| Crystal | Symmetry | Theory | net magnetic moment μ [μB per atom] |
|---|---|---|---|
| hexagonal ZrSb | P63/mmc | r2SCAN meta-GGA | 0.0 |
| orthorhombic TaRuSi | Pnma | r2SCAN meta-GGA | 0.0 |